1. Pb single atom + V_S(top) + V_S(bottom), nearest pair, in free-standing 1T-HfS₂ monolayer: RPBE on r2SCAN+rVV10 geometries (remark: the same calculation in r2SCAN+rVV10 missed its lab check) E_ads at the most favorable site, referenced to the isolated atom, positive for binding 2.20 eV, energy at the top of the pass-through barrier, relative to the atom far from the sheet -0.46 eV, most favorable site energy, adatom on the perfect sheet as reference -0.69 eV, saddle-point energy for permeation through the sheet, relative to an adatom on the pristine sheet 1.05 eV
2. single Sc atom on unsupported 1H-phase WSe₂ monolayer with a W vacancy and three of the Se atoms bonded to it also missing, cut from the upper face: RPBE on r2SCAN+rVV10 geometries (remark: the same calculation in r2SCAN+rVV10 missed its lab check) E_ads at the most favorable site, referenced to the isolated atom, positive for binding 5.63 eV, energy at the top of the pass-through barrier, relative to the atom far from the sheet -5.19 eV, most favorable site energy, adatom on the perfect sheet as reference -4.72 eV, saddle-point energy for permeation through the sheet, relative to an adatom on the pristine sheet -4.28 eV
3. one S atom on free-standing graphene with a 21.8° tilt boundary of pentagons and heptagons: RPBE-D3(0) on r2SCAN+rVV10 geometries (remark: barely checked against measurements; a lower site may be missing) adsorption energy E_ads at the most favourable site (referenced to the free atom, positive means bound) 1.15 eV, lowest-energy-site energy relative to adsorption on the pristine layer -0.54 eV
4. isolated In atom on free-standing monolayer 1H-MoS₂ stretched biaxially by 2%, with two closest-spaced S vacancies on opposite faces: RPBE on r2SCAN+rVV10 geometries (remark: the same calculation in r2SCAN+rVV10 missed its lab check) E_ads at the most favorable site, referenced to the isolated atom, positive for binding 1.88 eV, energy at the top of the pass-through barrier, relative to the atom far from the sheet 1.39 eV, most favorable site energy, adatom on the perfect sheet as reference -0.90 eV, saddle-point energy for permeation through the sheet, relative to an adatom on the pristine sheet 2.36 eV